1. SbVO4 (space group I41/a, #88): r2SCAN meta-GGA V/N 11.9 Å^3/atom
2. Ruddlesden-Popper Ba2ZrO4 (space group I4/mmm, #139), +3% strain applied along the [001] axis: rigid-ion Morse (force field) total energy per atom referenced to zero strain 7.753 meV/atom, uniaxial tensile stress (negative in compression) 4.611 GPa
3. Ir3CuAl4 (space group I4/mmm, #139), 42% unlike-species pairs, I4/mmm ordering: r2SCAN meta-GGA V/N 13.3 Å^3/atom
4. AlSCl (space group R3m, #160): PET-OMAD-S+D3(BJ) (machine-learned potential) V/N 21.9 Å^3/atom
5. La3Fe2O3P2 (space group I4/mmm, #139): r2SCAN meta-GGA electronic density of states near the Fermi level (within about 0.2 eV) 0.355 states/eV per atom
6. Sn2TiO4 (space group P42/mbc, #135): mBEEF harmonic mean of the directional hole effective masses 0.901 mₑ
7. LiBa4Bi3O12 (space group Im-3m, #229), -2% strain applied along the [111] axis: optB88-vdW calculated band gap 0.70 eV
8. MnPtSeS3 (space group Cm, #8): HSE06 hybrid DFT calculated band gap 0.00 eV
9. LaY2Co4Ga2 (space group C2/m, #12), +0.75% strain applied along the [001] axis: r2SCAN meta-GGA magnetic moment 0.57 μB/atom
10. Ta2SiSeTe (space group P3m1), +2% uniaxial strain along [1-100]: rev-vdW-DF2 V/N 21.9 Å^3/atom
11. Sr4Zr3O10 (space group I4/mmm): SevenNet-l3i5+D3(BJ) (machine-learned potential) V/N 15.0 Å^3/atom
12. Co2PtNiSi2 (space group P-4m2, #115): OFR2 V/N 12.7 Å^3/atom
13. YGaI2Cl2 (space group P-1, #2), (001) biaxial strain, ε = -2%: rVV10 V/N 34.4 Å^3/atom
14. ZrNiAs (space group Cmcm, #63), (001) biaxial strain, ε = +1.6%: r2SCAN+D3(BJ) a-axis length 3.672 Å, lattice constant b 14.24 Å, unit-cell parameter c 3.851 Å, calculated density 7.416 g/cm³, average nearest-neighbor distance 2.410 Å, shortest As–X distance (X in the first shell) 2.236 Å
15. La2TaNbO8 (space group P-1, #2), in the Lu2TaNbO8 lattice: DFT (PBEsol) calculated minimum vertical band gap 3.649 eV
16. KNaMnH6 (space group P42/mmc, #131): DSH calculated band gap 4.69 eV